Simulation summary

According to transition-state theory on r2SCAN+rVV10, the reaction P-O + NH3 → P-NH2 + H-O of one molecule with one P-O bond in BPSG dielectric containing three boron and two phosphorus atoms per 14 silicon atoms (represented by Si28B6P4O75) (at one 1.56 Å bond in a linkage with P–O–B angle 110°, chosen for a low saddle-point energy, nearest neighbours 4 O for the attacked P and 1 B plus 1 P for the leaving O) (remark: not checked against measurements; the glass is a bond-switching model; other bonds change too; the highest of 2 saddles; includes a lasting rearrangement of the glass; no tunnelling or back reaction) has a log10 of the reaction rate per bond in s⁻¹ at 400 °C, in equilibrium with the gas at 1 bar of -1.9 and a log10 of the reaction rate per bond in s⁻¹ at 900 °C, in equilibrium with the gas at 1 bar of 1.4.